| Formula | System | Method | Remark | Log10 of the rate constant of the reaction from the adsorbed state in s⁻¹ (400 °C) |
|---|---|---|---|---|
| non-crystalline SiO2 with 4.1 surface OH groups per square nanometer | reaction O-[C8H11O2Si]* + MoO2Cl2 → O-MoOCl2(O[C8H11O2Si])* at a full inhibitor layer of trimethoxy(phenyl)silane (bound by SiPh(OMe)3 + H* → SiC8H11O2* + CH4O; 2.1 per nm²), less one molecule per cell,, 1.45 nm² cell, gas at 10 Pa | transition-state theory on HSE06-D3(BJ)//r2SCAN+rVV10 | not checked against measurements; one patch of a glass that a learned potential made; the reference layer relaxed to a lower form; the slab has a lower form; with estimated vibrations | -1.9 |